Calculated properties

Y3AlO6 [R-3], (11-20) surface, ending in half a plane of O over O and 2 Y, from the bulk band edges
functional: r2SCAN meta-GGA
electron affinity: 0.3 eV

C6H7BrN2O3Pb [P21/c], (100) surface, ending in Br over H, from the bulk band edges
functional: r²SCAN+rVV10
electron affinity: 4.2 eV

(0001) trigonal Bi2Ge2S5 surface [No. 164], S-terminated, with Bi beneath, from the bulk band edges
functional: r²SCAN+rVV10
electron affinity: 5.0 eV

(310) cubic UFe4P12 surface [No. 204], P-terminated, with 2 P, 2 Fe (out of UFe2), 2 P, P and P beneath, from the bulk band edges
functional: r2SCAN meta-GGA
electron affinity: 4.8 eV

CoSb2O6 [P42/mnm], (001) surface, ending in CoO2 over SbO2, from the bulk band edges
functional: HSE06 hybrid DFT
electron affinity: 5.0 eV

(100) monoclinic AgBi3O6 surface [No. 10], terminated by a half layer of O, with Bi beneath, from the bulk band edges
functional: r2SCAN meta-GGA
electron affinity: 4.8 eV

(110) α-Ca3N2 surface, Ca2N-terminated, with Ca2N2 beneath, from the bulk band edges
functional: HSE06 hybrid DFT
electron affinity: 1.4 eV

(010) orthorhombic SeS surface [No. 70], S-terminated, with 2 Se beneath, from the bulk band edges
functional: r²SCAN+rVV10
electron affinity: 4.1 eV

(100) orthorhombic YBO2Se surface [No. 36], YBO2Se-terminated, with YBO2Se beneath, from the bulk band edges
functional: r2SCAN meta-GGA
electron affinity: 2.3 eV

(001) orthorhombic CoSn2O5 surface [No. 63], CoO-terminated, with O beneath, from the bulk band edges
functional: HSE06 hybrid DFT
electron affinity: 3.5 eV

(001) DyFeO3 orthoferrite surface, O-terminated, with 2 O and Dy beneath, from the bulk band edges
functional: HSE06 hybrid DFT
remark: 4f levels left out
electron affinity: 2.4 eV

(100) orthorhombic ZnBeSe2 surface [No. 33], ZnBeSe2-terminated, with ZnBeSe2 beneath, from the bulk band edges
functional: HSE06 hybrid DFT
electron affinity: 2.7 eV

(100) orthorhombic BaLaCuO3 surface [No. 63], BaLaCuO3-terminated, with BaLaCuO3 beneath, from the bulk band edges
functional: r2SCAN meta-GGA
electron affinity: 0.9 eV

(0001) rhombohedral Bi2GeSe4 surface [No. 166], Se-terminated, with Bi beneath, from the bulk band edges
functional: HSE06 hybrid DFT
electron affinity: 4.8 eV

CuNiF4 [P21/c], (100) surface, ending in F over Ni, from the bulk band edges
functional: HSE06 hybrid DFT
electron affinity: 4.4 eV

(001) orthorhombic Li5NBr2 surface [No. 71], Br-terminated, with 2 Li beneath, from the bulk band edges
functional: r2SCAN meta-GGA
electron affinity: 2.1 eV

Ba3ZnON2 [P4/mmm], (110) surface, ending in Ba3ZnON2 over Ba3ZnON2, from the bulk band edges
functional: r2SCAN meta-GGA
electron affinity: 2.0 eV

(101) cotunnite-type SrH2 surface [No. 62], SrH-terminated, with H beneath, from the bulk band edges
functional: r2SCAN meta-GGA
electron affinity: 0.7 eV

(110) tetragonal Zn2SnSiAs4 surface [No. 82], As-terminated, with ZnSi beneath, from the bulk band edges
functional: r2SCAN meta-GGA
electron affinity: 4.3 eV

BaSe2 [C2/c], (111) surface, ending in Se over Ba, Se and Se, from the bulk band edges
functional: r²SCAN+rVV10
electron affinity: 3.7 eV

(100) wurtzite-derived Zn2PN3 surface, Zn-terminated, with N beneath, from the bulk band edges
functional: HSE06 hybrid DFT
electron affinity: 1.8 eV

(21-1) monoclinic Na2CuV2O4F6·2H2O surface [No. 14], O2F2-terminated, with OFH beneath, from the bulk band edges
functional: HSE06 hybrid DFT
electron affinity: 4.3 eV

(10-1) monoclinic Na3SbO4 surface [No. 13], O-terminated, with O and Na3Sb beneath, from the bulk band edges
functional: HSE06 hybrid DFT
electron affinity: 2.1 eV

(91-1) monoclinic KCr5S8 surface [No. 12], terminated by CrS3 (out of KCr5S8), with KCr4S5 (out of KCr5S8) and KCr5S8 beneath, from the bulk band edges
functional: HSE06 hybrid DFT
electron affinity: 3.9 eV

(110) tetragonal Ag2ZrF6 surface [No. 136], F-terminated, with 2 F beneath, from the bulk band edges
functional: HSE06 hybrid DFT
electron affinity: 3.9 eV

(001) orthorhombic CaY2O4 surface [No. 62], O-terminated, with O and Ca beneath, from the bulk band edges
functional: r2SCAN meta-GGA
electron affinity: 1.8 eV

(001) tetragonal Hg2CdZnS4 surface [No. 121], terminated by a half layer of Hg, with 2 S beneath, from the bulk band edges
functional: HSE06 hybrid DFT
electron affinity: 4.7 eV

(100) monoclinic K2Be(SeO4)2·2H2O surface [No. 14], O-terminated, with O and H beneath, from the bulk band edges
functional: r2SCAN meta-GGA
electron affinity: 2.8 eV

(1-12) triclinic YSc3(BO3)4 surface [No. 2], terminated by 3 O, with O beneath, from the bulk band edges
functional: HSE06 hybrid DFT
electron affinity: 1.9 eV

(010) orthorhombic K2S3 surface [No. 36], K-terminated, with K and 2 S beneath, from the bulk band edges
functional: r²SCAN+rVV10
electron affinity: 1.7 eV

(111) triclinic CuC2S2O6F6 surface [No. 2], CS-terminated, with OF beneath, from the bulk band edges
functional: HSE06 hybrid DFT
electron affinity: 4.3 eV

(0001) rhombohedral CoPtF6 surface [No. 148], terminated by a half layer of Co, with 3 F beneath, from the bulk band edges
functional: r²SCAN+U
electron affinity: 6.9 eV